Simulation summary

With HSE06, we obtain for Ir_Ga in zinc-blende gallium monophosphide (F-43m) (μ_tot(q = +1) = 1 μB, μ_tot(q = 0) = 0 μB) (remark: the spin is unsure) a total mass-weighted distortion ΔQ (+1/0) of 4.08 amu^½ Å and a largest atom displacement on changing charge state, +1/0 of 0.18 Å.